Calculated properties

Compound; Symmetry; Method; Average volume per atom [Å^3/atom]
tetragonal BaCaLuAsO6; P4/nmm; GGA-PBE; 13